PET-MAD run on ThSc2SrO6 (space group Pmc21, no. 26), temperature: 2400 finished: linear thermal expansivity α averaged over 300–2400 K in MD with a foundation potential = 13.0 ppm/K
PET-MAD run on HfScLaBaO6 (space group R3, no. 146), temperature: 2400 finished: linear thermal expansivity α averaged over 300–2400 K in MD with a foundation potential = 12.0 ppm/K
PET-MAD run on BeY2SrO5 (space group I4/mcm, no. 140), temperature: 2400 finished: linear thermal expansivity α averaged over 300–2400 K in MD with a foundation potential = 17.6 ppm/K, thermal expansion anisotropy (max − min over the cell axes) from 300 K to 2400 K in MD with a universal interatomic potential = 2.2 ppm/K